Simulation summary

Within AFQMC on cohesion (with the RPA's size correction), ZrSnO4 in Cmmm is found to have a cohesive energy by AFQMC of 6.261 eV per atom and a share of the cohesive energy that comes from correlation of 37 %.